Crystal & Symmetry & Case & Theory & Remark & Result \\
\hline
α-quartz silica & P3$_{2}$21, No. 154 & $\mathrm{C_{Si}}$-$\mathrm{Va_{Si}}$ complex, charge 0, atom: C with 4 O at 1.36 to 1.48 Å, part of the defect & PBEsol ΔSCF on r2SCAN geometries & such values missed their lab check & C 1s core-level binding energy shift relative to substitutional C on the Si site in charge state 0 -0.47 eV \\
bare Mo(110) & - & C atom (in C10H24MoN3; bonded to 3 H and C; one of 6 alike) of reacted Mo(NtBu)2(NMe2)2 (split into C10H24MoN3 (on Mo) and C2H6N (on Mo)), coverage 0.65 per nm² & RPBE ΔSCF on r2SCAN+rVV10 geometries & not checked against measurements; other products may be lower & core-level C 1s binding-energy shift (relative to C bonded to 3 H and C in gaseous Mo(NtBu)2(NMe2)2, after adding the adsorbate-free surface's work function) -0.59 eV \\
Ru(0001), with a full layer of H in fcc hollows & - & C atom (in C4HF6; bonded to 3 F and C) of reacted hexafluorobutadiene (turned into C4HF6 (with H from the slab, on Ru)), coverage 0.99 per nm² & PBEsol ΔSCF on r2SCAN+rVV10 geometries & not checked against measurements; other products may be lower & ΔBE(C 1s) vs. C bonded to 2 F and C in C$_{4}$F$_{6}$(g) after adding Φ of the adsorbate-free surface 0.12 eV \\
hydroxylated (-111) surface of monoclinic HfO$_{2}$ with 2.3 terminal and 2.3 bridging OH groups per nm² & - & C atom (in C2H7N, which has no bond to the surface; bonded to 3 H and N; one of 2 alike) of reacted Hf(NMe2)4 (split into C6H18HfN3 (on Hf and O) and C2H7N (with H from the slab, with no bond to the surface)), surface concentration Γ = 0.76 nm⁻² & HSE06 ΔSCF on r2SCAN+rVV10 geometries & not checked against measurements; other products may be lower & C 1s ΔBE (ref.: C bound to 3 H and 1 N in gaseous Hf[N(CH3)2]4) -0.08 eV \\